{"formula": "C4HfNbTa2", "sg": "R3m", "case": "(11-20) surface, 6.3 Å slab", "xc": "HSE06", "work function [eV]": 3.94}
{"formula": "Ga3Mg4Pt2", "case": "slab cut parallel to the (100) plane, thickness: approx. 14 Å, indexing: ordered cell", "xc": "r2SCAN", "work function [eV]": 3.13}
{"formula": "YNi2Zn", "sg": "Pmma", "case": "(001) surface, 13.0 Å film", "xc": "r2SCAN", "work function [eV]": 3.51}
{"formula": "Pt6Ni5P", "sg": "Immm", "case": "(001) surface, 17.2 Å film", "xc": "r2SCAN", "work function [eV]": 5.22}
{"formula": "C3Hf2Mo2", "sg": "C2/m", "case": "(001) surface, 5.2 Å slab", "xc": "PBEsol", "work function [eV]": 4.17}
{"formula": "Sb3Se4", "case": "neutral missing Sb atom (v_Sb) (site 1 of 2) in a sheet, periodic cell with 28 atoms", "xc": "LDA", "remark": "doubtful", "work function [eV]": 5.52}
{"formula": "GeNiV", "sg": "Pnma", "case": "(110) surface, 4.6 Å slab", "xc": "PBEsol", "work function [eV]": 4.64}
{"formula": "C3V4", "sg": "R-3m", "case": "(10-11) surface, 5.0 Å slab", "xc": "PBEsol", "work function [eV]": 4.77}
{"formula": "Au3MgZn4", "sg": "C2/m", "case": "(010) surface, 9.1 Å slab", "xc": "HSE06", "work function [eV]": 4.11}
{"formula": "Cu5Ta", "sg": "P4/mmm", "case": "(110) surface, 3.8 Å slab", "xc": "HSE06", "work function [eV]": 4.28}
{"formula": "AuBa2Mg", "case": "slab cut parallel to the (110) plane, thickness: approx. 8 Å, indexing: ordered cell", "xc": "rev-vdW-DF2", "work function [eV]": 2.72}
{"formula": "ordered YGa0.2Al0.8", "sg": "P4/mmm", "case": "(110) surface, 7.5 Å slab", "xc": "HSE06", "work function [eV]": 3.72}
{"formula": "Al2In3Ti3", "case": "slab cut parallel to the (10-10) plane, slab thickness of about 13 Å, indexed in the ordered cell, Al atoms nearest the surface replaced with Sn", "xc": "SOGGA", "work function [eV]": 4.08}
{"formula": "Co2V2Zn", "sg": "P4/mbm", "case": "(100) surface, 10.1 Å slab", "xc": "r2SCAN", "remark": "doubtful", "work function [eV]": 4.03}
{"formula": "AsTi2", "sg": "Pnma", "case": "(001) surface, 12.2 Å slab", "xc": "PBEsol", "work function [eV]": 4.04}
{"formula": "Al2Cu2Ni", "case": "slab cut parallel to the (0001) plane, slab thickness of about 10 Å, indexed in the ordered cell, Al atoms nearest the surface replaced with Mg", "xc": "HSE06", "remark": "doubtful", "work function [eV]": 4.15}
{"formula": "C4TaV5", "case": "slab cut parallel to the (100) plane, slab thickness of about 12 Å, indexed in the ordered cell, V atoms nearest the surface replaced with Nb", "xc": "HSE06", "work function [eV]": 4.09}
{"formula": "NbO8TiW2", "sg": "Cmmm", "case": "(010) surface, 10.3 Å slab", "xc": "HSE06", "work function [eV]": 4.93}
{"formula": "PdNb2S4Se2", "sg": "C2/m", "case": "sheet, 1 layer", "xc": "rVV10", "work function [eV]": 5.48}
{"formula": "Mo2NbV", "sg": "Fm-3m", "case": "(110) surface, 8.8 Å slab", "xc": "HSE06", "work function [eV]": 4.58}
{"formula": "C4HfNb2Ta", "sg": "R3m", "case": "(11-20) surface, 6.3 Å slab", "xc": "PBEsol", "work function [eV]": 4.01}
{"formula": "RuV2", "sg": "P-3m1", "case": "(10-11) surface, 10.7 Å slab", "xc": "r2SCAN", "work function [eV]": 3.95}
{"formula": "In8Sn3", "sg": "C2/m", "case": "(100) surface, 15.3 Å slab", "xc": "GAM", "remark": "doubtful: the cells may differ in a second way, such as a distortion that only some of them made, so their differences needn't come from the stated change", "work function [eV]": 3.76}
{"formula": "HfMgSn2", "sg": "R-3m", "case": "(10-10) surface, 4.8 Å slab", "xc": "r2SCAN", "work function [eV]": 4.15}